DFT results

compound, symmetry, method, net magnetic moment μ [μB per atom]
calcium copper hafnium sulfide (Ca2Cu2HfS5), C2/m, PBE0, 0.00
Cu2ZnSiTeS3, P1, r2SCAN+rVV10, 0.00
Y2Fe2Si2C, C2/m, PBEsol, 0.00
cesium tetraperoxotantalate(V), I-42m, HSE06, 0.00
Ba4AlNbO8, Cmmm, HSE06, 0.00
Mg2GeSiN4, I-42m, r2SCAN, 0.00
Hf7TiO16, P1, r2SCANh, 0.00
geikielite (magnesium titanium trioxide), R-3, HSE06+D3, 0.00
HfTi2Al5 intermetallic, I4/mmm, r2SCAN, 0.00
Zr2PTe, R3m, r2SCAN, 0.00
thorium ruthenium silicide (ThRu2Si2), I4/mmm, r2SCAN, 0.00
Ca3Ge9B36C, R3m, r2SCAN, 0.00